Crystal & Theory & Remark & Thermochemical threshold at 0 K [eV] \\
\hline
electron-impact ion-pair formation from gas-phase AlH(OSiH3) giving Al(OSiH3)⁺ and H⁻ & ωB97M-V//ωB97X-D3(BJ) & not checked against measurements & 9.51 \\